Simulation summary

Cs3GaPu2Br9 in P-3m1, #164 / r²SCAN+rVV10 / abs(m_spin) on Pu (SOC) 4.98 Bohr magnetons
Ta2WMn in Fm-3m, #225 / r²SCAN / abs(m_spin) on Ta (SOC) 0.22 Bohr magnetons / abs(m_spin) on W (SOC) 0.15 Bohr magnetons / abs(m_spin) on Mn (SOC) 1.24 Bohr magnetons / net μ_spin (SOC) 0.72 μB per formula unit
K2UBr4F2 in C2/m, #12 / r²SCAN+U / abs(m_spin) on U (SOC) 1.50 Bohr magnetons / net μ_spin (SOC) 1.90 μB per formula unit
MnInHfS3 in Cmcm, #63 / r²SCAN / abs(m_spin) on Mn (SOC) 3.77 Bohr magnetons / abs(m_spin) on Hf (SOC) 0.15 Bohr magnetons
LiCmCl4 in I41/a, #88 / r²SCAN / magnitude of the Cm spin magnetic moment with spin-orbit coupling 6.58 Bohr magnetons / net μ_spin (SOC) 6.84 μB per formula unit
Ce4Te3S4 in C2/m, #12 / r²SCAN+rVV10 / abs(m_spin) on Ce (SOC) 0.99 Bohr magnetons
Sc5TiAu6 in Immm, #71 / r²SCAN / abs(m_spin) on Ti (SOC) 1.44 Bohr magnetons / net μ_spin (SOC) 2.26 μB per formula unit
Ag2MnAuCl6 in P1, #1 / r²SCAN+U+rVV10 / abs(m_spin) on Ag (SOC) 0.14 Bohr magnetons / abs(m_spin) on Mn (SOC) 4.30 Bohr magnetons / net μ_spin (SOC) 4.04 μB per formula unit
Cs3CeSc2Te6 in C2/m, #12 / r²SCAN+rVV10 / abs(m_spin) on Ce (SOC) 1.03 Bohr magnetons
TlYFeCl6 in C2 / r²SCAN+U+rVV10 / abs(m_spin) on Fe (SOC) 3.62 Bohr magnetons / net μ_spin (SOC) 4.00 μB per formula unit
Cu2Cr3TaS8 in R-3m, #166 / r²SCAN / abs(m_spin) on Cr (SOC) 2.74 Bohr magnetons
Ti3CoIr2GaAl2 in Amm2, #38 / r²SCAN / abs(m_spin) on Co (SOC) 0.72 Bohr magnetons
Rh2CrSn in P4/mmm, #123 / r²SCAN / abs(m_spin) on Cr (SOC) 3.38 Bohr magnetons
Sr2CePaP4 in P2/m, #10 / r²SCAN+rVV10 / abs(m_spin) on Ce (SOC) 0.81 Bohr magnetons / net μ_spin (SOC) 0.89 μB per formula unit
YbMnSb2 in P4/nmm, #129 / r²SCAN / abs(m_spin) on Mn (SOC) 4.04 Bohr magnetons
UZr2S6 in P-31m, #162 / r²SCAN+rVV10 / abs(m_spin) on U (SOC) 1.64 Bohr magnetons